First-principles data

compound & symmetry & method & mean first-shell distance at the V site [angstrom] \\
\hline
Ta$_2$NbW$_2$V$_4$ & C2/m, monoclinic & DFT (r2SCAN) & 2.813 \\